Simulation summary

Q: What does HSE06 hybrid DFT give for double perovskite Ba2MgWO6 in Fm-3m, no. 225?
A: The computed energy band gap is 4.42 eV.

Task: estimate the HSE06+D3 result for WN16S15F48 in Cm, no. 8.
Answer: computed energy band gap 5.56 eV

Experiment gives TiS2 (P-3m1) a band gap of 0.2 eV (approximate, degenerate semiconductor).
Task: estimate the GW (G₀W₀@r2SCAN) result for 1T-TiS2 in P-3m1.
Answer: computed energy band gap 0.66 eV

Q: What does HSE06 hybrid DFT give for AgInTeSe in I2_12_12_1, no. 24?
A: The computed energy band gap is 0.94 eV.